formula & case & method & result \\
\hline
MoO2Cl2 adsorbed on Mo(110) precovered with 7.1 CH3 per nm² & 1.12 nm² cell & rev-vdW-DF2 & shortest bond from adsorbate Mo to surface Mo 2.56 Å; shortest bond from adsorbate Cl to surface Mo 2.65 Å; shortest bond from adsorbate O to surface Mo 2.05 Å; longest Mo-Cl bond length within the adsorbate 2.43 Å; longest Mo-O bond length within the adsorbate 2.13 Å \\
Mo/N-terminated β-Mo₂N(001) with adsorbed MoF₄ & - & rev-vdW-DF2 & shortest bond from adsorbate Mo to surface Mo 2.76 Å; shortest bond from adsorbate F to surface Mo 2.11 Å; longest Mo-F bond length within the adsorbate 2.03 Å \\